When V_{P}× (4-fold site) in tetragonal Ca₂P₃Pt₇Zn [I-4m2, #119] (26-atom cell, from the pure elements) is calculated with GGA-PBEsol, the formation energy is 2.8 eV. We ran SevenNet-l3i5 (machine-learned potential) on V_{N}× (site 1 of 2) in monoclinic Al₃AsNSb [Cm, #8] (36-atom cell, from the pure elements) and found that its formation energy is 2.4 eV. We ran PET-OMat-S (machine-learned potential) on V_{Hf}× in tetragonal Au₂HfZr [P4mm, #99] (32-atom cell, from the pure elements) and found that its formation energy is 3.1 eV. We ran r2SCAN+SOC on Bi_{Ca}× in trigonal BiCaCu [P31m, #157] (27-atom cell, from the pure elements) (remark: doubtful: it includes the strain energy of another functional's geometry) and found that its formation energy is 3.2 eV. When V_{S}× in triclinic SScSe [P-1, #2] (36-atom cell, from the pure elements) is calculated with PET-MAD-S 1.6 (machine-learned potential), the formation energy is 2.5 eV. We ran GGA-PBEsol on V_{P}× (6-fold site) in hexagonal Co₆FeP₄ [P-6m2, #187] (33-atom cell, from the pure elements) (remark: not the ground state) and found that its formation energy is 2.9 eV. We ran HSE on V_{O}× (4-fold site) in rhombohedral KLa₂O₆Ta [R3, #146] (30-atom cell, from the pure elements) (remark: doubtful: it includes the strain energy of another functional's geometry) and found that its formation energy is 6.3 eV. When Seᵢ× in trigonal Cd₃Mg₃S₂Se₄ [P3m1, #156] (36-atom cell, from the pure elements) is calculated with GGA-PBEsol, the formation energy is 1.4 eV. We ran optPBE-vdW on a neutral As interstitial in MoAs [P3m1] (36-atom cell, As-rich) and found that its formation energy is 5.2 eV. When V_{Sn}× in cubic CaSnZn [F-43m, #216] (24-atom cell, from the pure elements) is calculated with r2SCAN+SOC, the formation energy is 2.8 eV. When Siᵢ× in orthorhombic Ge₂N₈SiZr₃ [Imm2, #44] (28-atom cell, from the pure elements) is calculated with r²SCAN (remark: doubtful: the cells may differ in a second way, such as a distortion that only some of them made, so their differences needn't come from the stated change), the formation energy is -1.0 eV. When V_{O}× (6-fold site) in tetragonal Ba₃GaO₅ [I4/mcm, #140] (36-atom cell, from the pure elements) is calculated with HSE (remark: doubtful: it includes the strain energy of another functional's geometry), the formation energy is -1.4 eV. We ran MS-B86bl on Co_{Cu}× in rhombohedral CoCuO₃ [R-3, #148] (40-atom cell, from the pure elements) (remark: doubtful: it includes the strain energy of another functional's geometry) and found that its formation energy is -4.1 eV. We ran HSE on V_{Ba}× in monoclinic Ba₂CuO₇Si₂ (24-atom cell, from the pure elements) (remark: doubtful: it includes the strain energy of another functional's geometry) and found that its formation energy is 10.6 eV. When V_{O}× (2-fold site) in hexagonal KLiSO₄ (potassium lithium sulfate) [P6₃, #173] (42-atom cell, from the pure elements) is calculated with r²SCAN, the formation energy is 3.3 eV. We ran r2SCAN+rVV10 on a neutral P vacancy (site 1 of 5) in B6P5As [Cm] (24-atom cell, from the pure elements) (remark: doubtful: it includes the strain energy of another functional's geometry) and found that its formation energy is 4.9 eV. When V_{As}× in rhombohedral As₃Sc₈SiTe₄ [R-3m, #166] (32-atom cell, from the pure elements) is calculated with r²SCAN, the formation energy is 4.3 eV. When V_{Pd}× in tetragonal Pd₂Pt₉Sb [P4/mmm, #123] (24-atom cell, from the pure elements) is calculated with HSE (remark: doubtful: it includes the strain energy of another functional's geometry), the formation energy is 0.9 eV. When V_{Ti}× in orthorhombic Mg₂TiO₄ (magnesium orthotitanate) [Pbam, #55] (28-atom cell, from the pure elements) is calculated with HSE (remark: doubtful: it includes the strain energy of another functional's geometry), the formation energy is 16.0 eV. We ran MACE-MPA-0 (machine-learned potential) on V_{Ga}× (10-fold site) in hexagonal BaCo₂Ga₉ [P6/mmm, #191] (24-atom cell, from the pure elements) and found that its formation energy is 0.9 eV. When In_{Sb}× in tetragonal InPd₆Sb [P4/mmm, #123] (32-atom cell, from the pure elements) is calculated with r2SCAN+SOC (remark: doubtful: it includes the strain energy of another functional's geometry), the formation energy is -0.1 eV. We ran OFR2 on Tiᵢ× in rhombohedral Al₂N₃Ti₅ [R-3m, #166] (40-atom cell, from the pure elements) (remark: doubtful: it includes the strain energy of another functional's geometry) and found that its formation energy is 4.3 eV. We ran r²SCAN on a neutral vanadium antisite on the gallium site (site 1 of 2) in orthorhombic Ga₃SnV₁₂ [Pmmm, #47] (32-atom cell, from the pure elements) and found that its formation energy is 0.5 eV. When V_{Zn}× (site 1 of 5) in triclinic HgSe₆Zn₅ [P1, #1] (24-atom cell, from the pure elements) is calculated with PET-OMAD-S+D3(BJ) (machine-learned potential), the formation energy is 3.0 eV.